Computed values

[G₀W₀@r2SCAN] Hf2GaN (space group P63/mmc): τe at 2 eV (G₀W₀) = 8.6 fs, electron inelastic mean free path λ at 2 eV in the G0W0 approximation = 4.0 nm, electron inelastic mean free path λ at 5 eV in the G0W0 approximation = 0.8 nm, τh at 2 eV (G₀W₀) = 9.3 fs, inelastic scattering length of holes at 2 eV in the G0W0 approximation = 2.77 nm
[r2SCANh] KLaO2 (space group R-3m) (remark: without LO-TO splitting): highest Γ-point phonon frequency = 426 cm^-1